- Sr2ZrSnO6 (P4/mmm): PBEsol density 5.798 g/cm3, mean nearest-neighbour distance 2.207 Å, lattice constant a 4.111 Å, c 8.154 Å, mean distance between the tin site and the 6 closest atoms 2.043 Å